- (110)-oriented As<sub>2</sub>GaLiNa<sub>2</sub> surface (Cmce), film thickness 13.9 Å: PBE+D3(BJ) (remark: doubtful: it includes the strain energy of another functional's geometry) surface formation energy 0.74 J m⁻²
- (11-20)-oriented AsGa<sub>3</sub>Sb<sub>2</sub> surface (P3m1), film thickness 8.5 Å: DFT (PBEsol) surface formation energy 0.54 J m⁻²
- Co3Al8 (C2/m), (100) surface, 8.0 Å film: MEAM (force field) surface formation energy 1.34 J m⁻²
- (10-10)-oriented potassium fluorogermanate surface (P-3m1), film thickness 14.6 Å: PET-MAD-S 1.6 (machine-learned potential) surface formation energy 0.27 J m⁻²
- (100)-oriented GeSiW surface (C2/m), film thickness 4.1 Å: DFT (PBE) (remark: doubtful: it includes the strain energy of another functional's geometry) surface formation energy 1.73 J m⁻²
- FePdNi2 (I4/mmm), (100) surface, 7.3 Å film: DFT (PBEsol) surface formation energy 2.38 J m⁻²
- (010)-oriented ordered Hf<sub>0.5</sub>Zr<sub>0.5</sub>O<sub>2</sub> surface (Pc), film thickness 5.2 Å: DFT-LDA (remark: doubtful: it includes the strain energy of another functional's geometry) surface formation energy 1.59 J m⁻²
- (10-10)-oriented hafnium indium carbide MAX phase surface, film thickness 8.6 Å: DFT (PBE) surface formation energy 2.30 J m⁻²
- FePd (P63/mmc), (10-10) surface, 7.0 Å film: MEAM (force field) surface formation energy 1.83 J m⁻²
- SrCa3O4 (C2/m), (010) surface, 5.2 Å film: rigid-ion Morse (force field) surface formation energy 1.34 J m⁻²
- α-quartz GeO2 (P3121), (0001) surface, 11.6 Å film: DFT-LDA (remark: doubtful: it includes the strain energy of another functional's geometry) surface formation energy 0.42 J m⁻²
- CsKF2 (P4/mmm), (110) surface, 11.7 Å film: RPBE (remark: doubtful: it includes the strain energy of another functional's geometry) surface formation energy 0.02 J m⁻²
- (001)-oriented CHf<sub>2</sub>N<sub>2</sub>Zr surface (I4/mmm), film thickness 20.8 Å: DFT (PBE) surface formation energy 1.26 J m⁻²
- Pb2SSe (P4/mmm), (110) surface, 9.0 Å film: PET-OMAD-S (machine-learned potential) surface formation energy 0.29 J m⁻²
- (10-10)-oriented diplatinum silicide surface (P-62m), film thickness 22.5 Å: DFT (PBEsol) (remark: doubtful: the cells may differ in a second way, such as a distortion that only some of them made, so their differences needn't come from the stated change) surface formation energy 1.74 J m⁻²
- (001)-oriented B20 nickel monosilicide surface, film thickness 11.3 Å: MACE-MPA-0 (machine-learned potential) surface formation energy 1.24 J m⁻²
- (001)-oriented O<sub>5</sub>Sn<sub>2</sub>Zn surface (Cmcm), film thickness 15.4 Å: MACE-MPA-0+D3(BJ) (machine-learned potential) surface formation energy 1.70 J m⁻²
- Mg4PBr5 (P-62m), (10-10) surface, 13.6 Å film: DFT (PBE) surface formation energy 0.08 J m⁻²
- (001)-oriented yttrium niobate surface (P2/c), film thickness 8.0 Å: DFT (PBE) surface formation energy 0.79 J m⁻²
- (11-20)-oriented C<sub>2</sub>SiW surface (P6<sub>3</sub>mc), film thickness 6.2 Å: PET-MAD-S 1.6 (machine-learned potential) surface formation energy 2.28 J m⁻²
- Cu (Fm-3m), (110) surface, 9.0 Å film: DFT (PBE) surface formation energy 1.53 J m⁻²; vs measured: Cu (Fm-3m): mean surface energy = 1.73 J/m² (at high temperature, in vacuum or inert gas, zero creep)
- (11-20)-oriented C<sub>2</sub>Na<sub>2</sub>Pd surface (P-3m1), film thickness 6.7 Å: DFT (PBE) (remark: doubtful: it includes the strain energy of another functional's geometry) surface formation energy 0.44 J m⁻²
- (001)-oriented Al<sub>3</sub>Ni<sub>2</sub>Rh surface (C2/m), film thickness 12.4 Å: DFT (PBE) (remark: doubtful: it includes the strain energy of another functional's geometry) surface formation energy 1.48 J m⁻²
- (0001)-oriented Ir<sub>2</sub>Ru surface (P-3m1), film thickness 20.1 Å: DFT (PBEsol) (remark: doubtful: it includes the strain energy of another functional's geometry) surface formation energy 2.45 J m⁻²